DFT results

Fe5Sn2B [I4/mcm], (110) surface by r2SCAN meta-GGA (remark: perhaps lowered by a distortion) => E$_{surf}$ 1.0 J/m^2
TiPr$_{2}$O$_{5}$ [Pnma] by r2SCAN+rVV10 => formation enthalpy -3.6 eV atom⁻¹
PtYF$_{7}$ [P2$_{1}$] by r2SCAN0 => atomic volume 14 Å3/atom
Cr$_{4}$CaC$_{4}$ [I4/m] by r2SCAN meta-GGA => formation enthalpy -0.1 eV atom⁻¹
Fe2GeO4 [Fd-3m] by r2SCAN+U with independent particles and r2SCAN+U's gap => high-frequency dielectric constant ε$_{∞}$ in the independent-particle approximation 4.26, absorption coefficient at 589 nm 0.08 per μm, photovoltaic efficiency limit for an absorber thickness of 30 nm 0.91 %
La3Al5O12 [Ia-3d] by r2SCAN meta-GGA => lattice contribution to the thermal conductivity along a at room temperature (Boltzmann transport, r2SCAN functional) 7.52 W/mK, κ$_{L}$ along b at room temperature (r2SCAN, phonon BTE) 7.52 W/mK, lattice thermal conductivity κ$_{L}$ in the c direction at room temperature from the phonon BTE with the r2SCAN functional 7.52 W/mK, phonon MFP at 50% of cumulative κ$_{L}$ at room temperature from the Boltzmann transport equation with r2SCAN 170.7 nm, directionally averaged lattice thermal conductivity κ$_{l}$ at room temperature for a monoisotopic composition (Peierls–Boltzmann equation, r2SCAN) 7.80 W/mK, four-phonon contribution to the total scattering rate of heat-carrying phonons at room temperature (BTE, r2SCAN) 5.6 %
Ca$_{5}$GeSi$_{2}$ [I4/mcm], wavelength: 555, thickness: 200 by DFT (PBEsol) => CIELAB b* 4, CIELAB chroma C*$_{ab}$ 4, total solar absorptance of a smooth, flat surface 52 %, visible light transmittance of a film 200 nm thick 0.00 %, hyperbolic bandwidth 0.00 eV, difference in %R between polarizations (λ = 555 nm) 0 points
orthorhombic BaSi2 [Pnma] by r2SCAN meta-GGA => electronic contribution to the dielectric constant from r2SCAN 10.32
CoTi2O5 [Cmcm] by r2SCANh => magnetic moment per atom 0.0 Bohr magnetons per atom
GaCo$_{6}$Mn$_{5}$ [Cmmm] by DFT (PBEsol) => average transport spin polarization P (phonon scattering only) 72 %, phonon-limited current spin polarization P, maximized over direction 75 %, unsigned mean current spin polarisation with phonon scattering alone 72 %, smallest principal value of the phonon-limited resistivity tensor at room temperature 30.78 μΩ cm
ZrTeSe [P3m1] by Boltzmann equation in r2SCAN+rVV10 (remark: relaxed again to a volume 9% larger than its try's) => ratio of coherence conductivity κ$_{c}$ to total lattice thermal conductivity κ$_{L}$ at room temperature (BTE with the r2SCAN functional) 0.69 %, mode-averaged phonon linewidth normalized by frequency at room temperature in r2SCAN with van der Waals corrections 1.5 %
Hf2ZrN4 [Cmcm], (130) surface by r2SCAN meta-GGA => E$_{surf}$ 1.8 J/m^2